* monoclinic Bi7Cs3Se12 (space group Cm), +1% [100] uniaxial strain: DFT-PBEsol longest Se bond length in the first coordination shell 3.178 angstrom, mean transverse normal strain -0.270 %
* rhombohedral ordered CdSnS0.5Se1.5 (space group R3m): DFT (LDA) formation enthalpy -0.46 eV per atom
* Ta2O5 (space group C2/m): DFT-PBE a 8.678 angstrom, cell length b 6.719 angstrom, lattice constant c 5.959 angstrom, ρ 5.662 g/cm3, nearest-neighbor distance averaged over all atoms 1.884 angstrom, β angle of the conventional unit cell 131.8 °; vs experiment: Ta2O5 (phase not stated): density = 8.2 g/cm³ (printed as specific gravity)
* ordered Hf0.5Zr0.5SSe, 2D slab: DFT-r2SCAN computed band gap 1.01 eV
* tetragonal ordered Sn0.25Si0.25Ge0.5 (space group I-42d), -1% biaxial strain parallel to (001): DFT-PBEsol V/N 24.3 Å³ per atom
* orthorhombic In8AuPd (space group C222): vdW-DF-C09 V/N 24.1 Å³ per atom
* orthorhombic GaPtMn2 (space group Pmmm), +2% [010] uniaxial strain: MACE-MPA-0 (machine-learned potential) strain energy 2.029 meV atom⁻¹, σ_uniaxial (tensile > 0) 2.411 GPa
* tetragonal Fe2KSe2 (space group I4/mmm), pressurized to 1.5 GPa: DFT-r2SCAN (remark: doubtful) N(E) within ~0.2 eV of EF 0.484 states/eV per atom
* tetragonal InSc2YN4 (space group I-4m2): DFT-PBEsol incompressibility 188 GPa
* trigonal ordered Cd0.8Hg0.2Se (space group P3m1), +1.2% biaxial strain parallel to (0001): DFT-r2SCAN strain perpendicular to the (0001) plane -1.089 %
* tetragonal Mn2YBaO5 (space group P4/mmm), spin-paired calculation: LAK N(E) within ~0.2 eV of EF 1.337 states/eV per atom
* tetragonal SnCdO2 (space group I4mm), using the MgSnO2 cell parameters: PBE+D3(BJ) computed direct gap Eg,dir 0.992 eV